Formula; Space group; Case; Functional; Remark; Highest Γ-point phonon frequency [cm⁻¹]
ScInCu2O4; P-3m1; -; r2SCAN+D3(BJ); without LO-TO splitting; 746
ZrAl2; Fd-3m; -; PBE; "doubtful: differences from other cells or methods may come from unequal k-meshes, smearings or other settings; without LO-TO splitting"; 467
SnGe2O6; C222; -; rigid-ion Morse (force field); without LO-TO splitting; 1036
ordered InP0.25As0.5Sb0.25; Cm; -; PET-OMAD-S (machine-learned potential); without LO-TO splitting; 299
NiPtCoFe; Pmmm; -; PET-OMat-S (machine-learned potential); without LO-TO splitting; 239
ordered Ge0.75Si0.25; P-4m2; -; LDA; without LO-TO splitting; 404
Bi2SeTe2; -; two-dimensional (2D) nanosheet; LDA; without LO-TO splitting; 165
TaTiGe2; P4/mmm; -; PBEsol; without LO-TO splitting; 226